{"compound": "isolated P atom adsorbed on the basal plane of single-layer 1T-ZrS2", "method": "rev-vdW-DF2", "remark": "the same calculation in r2SCAN+rVV10 missed its lab check on barriers", "lowest hopping diffusion barrier [eV]": 0.330}
{"compound": "isolated Ta adatom on strained Mo(110) (in-plane ε_xx = ε_yy = −3%)", "method": "r²SCAN+rVV10", "remark": "not checked against measurements", "lowest hopping diffusion barrier [eV]": 0.507}
{"compound": "a single Ru adatom on bare monoclinic HfO2(-111)", "method": "r²SCAN+rVV10", "remark": "this method missed its lab check on barriers; the search for paths was incomplete; a lower route may have been missed; the adatom is metastable, as it's lower once it enters or rearranges the surface; it may sink or react before it hops", "lowest hopping diffusion barrier [eV]": 1.173, "hopping diffusion barrier along the second easiest direction [eV]": 1.271}
{"compound": "a single W adatom on monolayer WSe2 under 1.5% of biaxial tension", "method": "rev-vdW-DF2", "remark": "the same calculation in r2SCAN+rVV10 missed its lab check on barriers; a closer site of lower spin may have been missed; the adatom is metastable, as it's lower once it enters or rearranges the surface", "lowest hopping diffusion barrier [eV]": 0.370}
{"compound": "single W adatom on the Cu(111) surface whose outermost layer is one-quarter Sn", "method": "RPBE", "remark": "not checked against measurements; the adatom is metastable, as it's lower once it enters or rearranges the surface; functionals disagree on its spin; the added element's arrangement is assumed", "lowest hopping diffusion barrier [eV]": 0.459, "barrier for replacement of a surface-layer atom by the adatom (exchange process) [eV]": 0.811}
{"compound": "isolated Ti adatom on strained Rh(111) (in-plane ε_xx = ε_yy = −3%)", "method": "DFT (PBEsol)", "remark": "not checked against measurements", "lowest hopping diffusion barrier [eV]": 0.263}
{"compound": "Ag adatom on graphene, biaxial tensile strain ε = 1.5%, single-adatom limit", "method": "rev-vdW-DF2", "remark": "the same calculation in r2SCAN+rVV10 missed its lab check on barriers", "lowest hopping diffusion barrier [eV]": 0.001}
{"compound": "Fe_1 on Ta(110)", "method": "RPBE", "remark": "the same calculation in r2SCAN+rVV10 missed its lab check on barriers; functionals disagree on its spin", "lowest hopping diffusion barrier [eV]": 0.463}
{"compound": "V monomer on Ru(10-10)", "method": "RPBE", "remark": "the same calculation in r2SCAN+rVV10 missed its lab check on barriers; the slab's magnetism may be an artefact", "lowest hopping diffusion barrier [eV]": 0.272, "hopping diffusion barrier along the second easiest direction [eV]": 0.773}
{"compound": "Ga_1 on Ni(111)", "method": "r²SCAN+rVV10", "remark": "this method missed its lab check on barriers", "lowest hopping diffusion barrier [eV]": 0.077}
{"compound": "single bismuth adatom on the bare NiSi(010) surface indexed in the Pnma setting with b as the smallest lattice parameter", "method": "r²SCAN+rVV10", "remark": "this method missed its lab check on barriers; probably depends on the cell's size; the thin slab distorts; the surface is metastable, as it has a lower form", "lowest hopping diffusion barrier [eV]": 0.448}
{"compound": "a single P adatom on bare ZrN(100)", "method": "RPBE", "remark": "the same calculation in r2SCAN+rVV10 missed its lab check on barriers; the program warned about an electronic state", "lowest hopping diffusion barrier [eV]": 1.190}